First-principles data

PET-MAD-S 1.6+D3(BJ) (machine-learned potential) predicts that the neutral Te vacancy (site 2 of 2) in S3TeW2 [#156] (36-atom cell, from the pure elements) has a defect formation energy of 1.53 eV.
r2SCAN predicts that the neutral Sr vacancy in AsGeRu2Sr [#107] (25-atom cell, from the pure elements) has a defect formation energy of 3.84 eV.